Formula, Space group, Theory, Calculated band gap [eV]
C2 Ti1 Zr2, #12, PBEsol, 0.00